Computed values

1. polar Pca2₁ phase of HfO$_2$ with 12.5 cat.% Tb and compensating vacancies on 3.12% of O sites, cell and ions relaxed to zero stress, single Hf$_{28}$Tb$_4$O$_{62}$ SQS cell: r²SCAN+rVV10 mean bond length of Hf 2.125 Å